When w-AlN:Gd with Gd at 33.3% of cation sites ((0001) film, -1% epitaxial strain, one Al32Gd16N48 SQS supercell) is calculated with GGA-PBEsol (remark: not checked against measurements), the unit-cell dimension a is 3.321 angstrom and the c-axis lattice parameter is 5.276 angstrom. When an In atom (with a share of the trapped electrons; neighbours O at 2.09, 2.14, 2.14 and 2.28 Å; nearest metal In at 3.08 Å; 1.81 Å from the defect) at an O vacancy holding one H (charge -1; as H on metal; the missing O was bonded to 3 In; nearest metals In at 1.8 Å, In at 1.9 Å, In at 2.2 Å, In at 3.5 Å and In at 3.5 Å) in In2O3 (amorphous) is calculated with HSE06 ΔSCF on r²SCAN geometries (remark: not checked against measurements; a learned potential made the glass; it may ionize in a larger cell; metals trap two of the electrons, and in HSE06 such forms are almost never as stable as charge +1; without the cell's charged background, about 0.2 eV higher per unit of positive charge), the In 3d core-level binding energy shift relative to the In average in the defect-free film is -0.28 eV. We ran PBEsol ΔSCF on r²SCAN+rVV10 geometries on a C atom (in C5MoO5; bonded to O and Mo; C-O 1.14 Å, C-Mo 2.08 Å; one of 4 alike) of the adsorbed product of the step Mo(CO)6 → Mo(CO)5* + CO on hydroxylated m-HfO2(-111) with terminal and bridging OH coverages of 2.3 and 2.3 nm⁻² (at a coverage of 0.76/nm²) (remark: its lab check passed, but had no case like this; the product may have lower forms) and found that its C 1s binding energy (referenced to the vacuum level of the adsorbate-free surface, calibrated to one measured line) is 292.12 eV. We ran r²SCAN on Cu at the Σ5 (310)[001] symmetric tilt grain boundary in fcc Ir (substituting for Ir 0.6 Å from the boundary plane, one solute atom per 0.94 nm²) (remark: this method missed its lab check) and found that its ΔE_seg (bulk Ir substitutional reference, negative = exothermic segregation) is 0.07 eV. We ran r²SCAN on a Ga atom (bonded to 5 O; 2.89 Å from the defect) at interstitial H (charge -1; as a hydroxyl; nearest metals Ga at 2.4 Å, Ga at 2.6 Å, Ga at 2.7 Å, Ga at 2.8 Å and Ga at 2.9 Å) in amorphous Ga2O3 (remark: such values missed their lab check; a learned potential made the glass; metals trap two of the electrons, and in HSE06 such forms are almost never as stable as charge +1; includes a lasting rearrangement of the glass) and found that its C_Q(⁷¹Ga) is 13.5 MHz and its asymmetry parameter of the nuclear quadrupole interaction is 0.76. We ran rev-vdW-DF2 on CCC adsorbed on the (110) facet of Mo3Si with Si as the terminating layer (remark: this method missed its lab check) and found that its formation energy with CH4(g) and H2(g) as reference states is 5.51 eV. We ran PBE0-D3(BJ)/SMD//B3LYP-D4 with 12 explicit outer waters on the dissociation C10H16N2O8 ⇌ C10H15N2O8⁻ + H⁺ in water (ligand, in any protonation state: ethylenediaminetetraacetate) (remark: the method's mean absolute error on like measurements is 1.6 log units) and found that its pKa value at 25 °C is 0.2. When a Ga atom (bonded to 4 O; 3.41 Å from the defect) at an O vacancy holding one H (charge -1; as H on metal; the missing O was bonded to 1 In and 2 Zn; nearest metals Zn at 1.9 Å, In at 2.4 Å, Zn at 2.8 Å, Ga at 3.2 Å and Ga at 3.4 Å) in amorphous InGaZnO4 of low density (5.24 g/cm³) is calculated with HSE06 on r²SCAN geometries (remark: such values missed their lab check; a learned potential made the glass; metals trap two of the electrons, and in HSE06 such forms are almost never as stable as charge +1; the sign means little, as η is near 1), the C_Q(⁷¹Ga) is 12.9 MHz. We ran PBEsol ΔSCF on r²SCAN+rVV10 geometries on an O atom (in CH3O3S; bonded to S, and to Al of the surface) of reacted MeSO3H (split into CH3O3S (on Al) and H (on O)) on amorphous Al2O3 with 7.2 OH per nm² (coverage 0.90 per nm²) (remark: its lab check passed, but had no case like this; one small patch, and a learned potential made the glass; the surface is metastable, as it has a lower form; other products may be lower) and found that its O 1s binding energy (referenced to the vacuum level of the adsorbate-free surface, calibrated to one measured line) is 537.74 eV and its oxygen 1s core-electron binding energy shift (ΔCEBE) from the same level in the substrate is 1.70 eV. When interstitial As in diamond-cubic Ge in Fd-3m (charge -1) is calculated with GGA-PBEsol (remark: from a small supercell, whose images affect the defect strongly; the host's gap nearly or wholly closes in this functional), the spring constant for stretching between arsenic and the closest germanium atom is 8.0 eV/Å², the radial As–Ge force constant kr (2nd closest neighbouring Ge atom) is 7.1 eV/Å², the As–Ge stretching force constant for the 3rd nearest Ge atom is 6.5 eV/Å², the spring constant along the line from arsenic to the 4th closest germanium atom is 1.1 eV/Å², the spring constant along the line from arsenic to the 5th closest germanium atom is 1.1 eV/Å² and the spring constant along the line from arsenic to the 6th closest germanium atom is 1.4 eV/Å². We ran r²SCAN+rVV10//rev-vdW-DF2 on CH3CH(CH3)OH* → CH3CH(CH3)O* + H* on Mo(110) (remark: not checked against measurements) and found that its surface reaction energy ΔE, each adsorbate in its own cell is -1.70 eV. We ran r²SCAN on nickel impurity atoms dissolved in moly disilicide in I4/mmm, no. 139 (chemical potentials bounded by the elemental phases or spontaneous vacancy formation, competing compounds not considered) (remark: this method missed its lab check; may not be converged with the cell's size; this route is in doubt) and found that its equilibrium activation energy for diffusion by the Mo vacancy mechanism, relative to its most stable site (Mo-rich limit) is 11.38 eV, its Mo-rich equilibrium activation enthalpy of diffusion via V_Si, with its most stable site as the zero of energy is 2.58 eV, its Si-rich equilibrium activation enthalpy of diffusion via V_Mo, with its most stable site as the zero of energy is 8.50 eV and its equilibrium activation energy for diffusion by the Si vacancy mechanism, relative to its most stable site (Si-rich limit) is 3.93 eV. We ran scalar-relativistic PBE0 on the isolated neutral Ne–Rb diatomic system (most stable electronic state found, E = 0 for the dissociated atoms) (remark: not checked against measurements) and found that its interaction energy ΔE_int at 1.8 Å is 3.751 eV, its interaction energy ΔE_int at 2 Å is 1.736 eV, its interaction energy ΔE_int at 2.2 Å is 0.805 eV, its interaction energy ΔE_int at 2.4 Å is 0.383 eV, its interaction energy ΔE_int at 2.6 Å is 0.192 eV and its interaction energy ΔE_int at 2.8 Å is 0.105 eV. We ran LAK on r²SCAN geometries on an O atom (neighbours Zn at 2.00 Å (which has 4 O), Zn at 2.04 Å (5 O), In at 2.10 Å (4 O), In at 2.24 Å (6 O); H at 2.29 Å; 2.29 Å from the defect) at an O vacancy holding two H (charge +1; as two H on metals; the missing O was bonded to 2 In and 2 Zn; nearest metals Zn at 1.9 Å, In at 2.1 Å, In at 2.3 Å, Zn at 3.0 Å and Zn at 3.4 Å) in amorphous ternary oxide containing indium and zinc in a mole ratio of 1 to 2 (remark: a learned potential made the glass; this form is never the stable one in HSE06) and found that its local s spin magnetization inside the PAW sphere is 0.005 electrons and its p component of the local spin magnetization in the PAW sphere is 0.106 electrons. We ran LDA on (Be, Sn)-codoped w-AlN with Be on 4.17% and Sn on 4.17% of cation sites (no applied stress, one SQS realization with cell contents Al44Be2Sn2N48) and found that its static dielectric constant in the c-plane, strain-clamped is 8.40 and its εzz (static, z ∥ c) at constant strain is 9.90. We ran HSE on a hydrogen interstitial (H_i) in monoclinic zirconium oxide (total magnetic moment 1 μB for q = 0 and 0 μB for q = -1, metastable configuration at q = -1) (remark: one charge is never the lowest (negative U)) and found that its (0/1−) level relative to the valence band maximum is 5.24 eV and its (0/1−) level's depth below the conduction band minimum is 0.05 eV. We ran r²SCAN+rVV10 on the reaction Si-CH3 + NH3 → Si-NH2 + CH4 of one molecule with one Si-CH3 bond in porous OSG (SiCOH) with CH3/Si = 2/3 (Si27C18O45H54 cell) (TS structure, single representative site, starting from Si-C length 1.83 Å, attacked Si coordination 3 O + 1 C, leaving C coordination 3 H + 1 Si, angles at C of 110, 110 and 112 deg to the bond) (remark: the glass is a bond-switching model) and found that its attacked-Si Bader charge is 3.19 e, its AIM charge on the departing carbon atom is -0.56 e, its net Bader charge on the reacting molecule's N is -1.50 e and its QTAIM charge of the transferred H atom is 0.45 e. When the gas-phase reaction HCl + Si(NH2)4 → NH3 + SiCl(NH2)3 (second reactant: a molecular model of an amino group; surface modeled: silicon nitride) is calculated with transition-state theory with Eckart tunneling on CCSD(T)//ωB97X-D3(BJ) (remark: not checked against measurements; overstated, as the saddle lies below the reactants), the log₁₀ of the rate coefficient in cm³ molecule⁻¹ s⁻¹ at 100 °C in the high-pressure limit is -12.3, the log₁₀ of the rate coefficient in cm³ molecule⁻¹ s⁻¹ at 200 °C in the high-pressure limit is -12.5, the log₁₀ of the rate coefficient in cm³ molecule⁻¹ s⁻¹ at 300 °C in the high-pressure limit is -12.6 and the log₁₀ of the rate coefficient in cm³ molecule⁻¹ s⁻¹ at 400 °C in the high-pressure limit is -12.6. We ran r²SCAN+rVV10 on the reaction [C4H9O3P]H* + Mo(NtBu)2(NMe2)2 → [C4H9O3P]Mo(NtBu)2(NMe2)* + HNMe2 (Mo(NtBu)2(NMe2)2 = bis(tert-butylimido)bis(dimethylamido)molybdenum) at a full inhibitor layer of butylphosphonic acid (bound by BuPO3H2 → PC4H10O3* + ½ H2; 5.6 per nm²) on clean (100) surface of TiN (cell footprint 1.78 nm²) (remark: not checked against measurements; from a constrained structure, not a true saddle; its electronic state is in doubt) and found that its barrier height measured from the adsorbed state is 9.17 eV. When the isolated neutral I–Ta diatomic system (lowest-energy electronic solution found, classical scattering integral over the repulsive part of the pair potential, energy as ECM) is calculated with scalar-relativistic Hartree-Fock (remark: not checked against measurements), the transport cross section at 100 eV is 6.02 Å², the transport cross section at 300 eV is 3.80 Å², the transport cross section at 1000 eV is 2.12 Å² and the transport cross section at 3000 eV is 1.19 Å². When hydrolytic cleavage of the silicon–oxygen bond of the SiO2 model compound SiF3-OSi(OH)3 facilitated by aqueous NH3 (3 extra explicit H2O, [etchant] = 1 M, associative alternative to the lowest pathway found) is calculated with ωB97M-V/C-PCM//B3LYP-D4 (remark: this method missed its lab check), the ΔG‡ at 25 °C (maximum rise in G from the reactants or any prior minimum) is 73.2 kJ mol⁻¹. When gaseous MnF3 (name: manganese trifluoride) is calculated with binary-encounter-Bethe (BEB) theory on Hartree-Fock orbitals with an ωB97M-V threshold (remark: not checked against measurements; its ionization threshold is unsure; Hartree-Fock's electronic state may differ from DFT's), the maximum total electron-impact ionization cross section is 5.59 Å² and the electron energy at the peak of the ionisation cross section is 128 eV. When silicon replacing gallium adjacent to silicon replacing arsenic (SiGa–SiAs) in cubic gallium monoarsenide (charge 0, C3v symmetry, local vibrational mode: the 3rd highest of 4, 2-fold degenerate) is calculated with r²SCAN, the Δω_harm (²⁸Si → ³⁰Si, both defect Si atoms) is -9.4 1/cm. We ran ωB97M-V/SMD//B3LYP-D4 on the aqueous reaction H2O2 + SiH(GeH3)3 → H2O + Si(OH)(GeH3)3 (undissociated molecules at 1 mol/L in pure water, no explicit solvent) (remark: checked against only a few measurements) and found that its Gibbs free energy of reaction at 25 °C is -396.9 kJ mol⁻¹ and its electronic energy of reaction is -412.3 kJ mol⁻¹.